According to DFT (PBEsol), SnAlCu6 in #25 (-1.5% [001] uniaxial strain) has a distance from Sn to its farthest first-shell neighbor of 2.684 Å and an average transverse strain of 0.576 %.

At the DFT (PBEsol) level, Si4GeC2Sn in #6 ((100) biaxial strain, ε = +4.5%) shows a distance from Sn to its farthest first-shell neighbor of 2.230 Å.

At the PBE+D3(BJ) level, SnVS3Se in #11 (+0.75% [001] uniaxial strain) shows a distance from Sn to its farthest first-shell neighbor of 2.715 Å and an average transverse strain of -0.122 %.

At the DFT (PBEsol) level, Sn2VWS8 in #12 (+0.75% [010] uniaxial strain) shows a distance from Sn to its farthest first-shell neighbor of 2.641 Å and an average transverse strain of -0.179 %.

According to DFT (PBEsol), Sn3GeSi2N8 in #6 ((001) biaxial strain, ε = -3.6%) has a distance from Sn to its farthest first-shell neighbor of 2.120 Å and a strain perpendicular to the (001) plane of 3.119 %.

According to DFT (PBEsol), SnCd3Se2Te2 in C2/m (+2% biaxial strain in the (001) plane) has a distance from Sn to its farthest first-shell neighbor of 3.102 Å and a strain perpendicular to the (001) plane of -1.525 %.

At the rev-vdW-DF2 level, ZnSn7O8 in #8 (-1% [100] uniaxial strain) shows a distance from Sn to its farthest first-shell neighbor of 2.403 Å and an average transverse strain of 0.216 %.

According to r²SCAN+D3(BJ), SnF2Br2 in #65 ((010) biaxial strain, ε = +1.2%) has a distance from Sn to its farthest first-shell neighbor of 2.114 Å and a strain perpendicular to the (010) plane of -0.327 %.